Simulation summary

## InGaZnO4 in the amorphous phase, O atom (bonded to 1 In, 1 Ga and 1 Zn; 2.69 Å from the defect) at interstitial H (charge +1; as a hydroxyl; nearest metals Ga at 2.5 Å, Zn at 2.6 Å, Zn at 2.7 Å, In at 2.7 Å and Zn at 3.1 Å)
DFT (r2SCAN) results
remark: such values missed their lab check; a learned potential made the glass
quadrupole coupling C_Q of ¹⁷O: 5.17 MHz
field-gradient asymmetry η: 0.44

## non-crystalline In–Ga–Zn oxide with [In]:[Ga]:[Zn] = 5:1:3, O atom (neighbours Zn at 2.00 Å (which has 4 O), In at 2.17 Å (6 O), In at 2.17 Å (5 O), In at 2.20 Å (5 O); 2.75 Å from the defect) at an O vacancy (charge +2; the missing O was bonded to 3 In and 1 Zn; nearest metals In at 2.3 Å, In at 2.3 Å, Zn at 2.6 Å, In at 2.6 Å and In at 3.7 Å)
LAK on r2SCAN geometries results
remark: such values missed their lab check; a learned potential made the glass
quadrupole coupling C_Q of ¹⁷O: -1.74 MHz
field-gradient asymmetry η: 0.45